Calculated properties

With PBEsol + Boltzmann transport with a constant relaxation time, we obtain for B20 rhodium silicide (r2SCAN structure) (remark: the same calculation in r2SCAN missed its lab check on Hall coefficients for a constant mean free path; the mean Hall coefficient's sign depends on the scattering that is assumed) an ordinary Hall coefficient R0 in the weak-field limit at 295 K (negative for electron-like carriers) of -41.3 ×10⁻¹⁰ m³/C.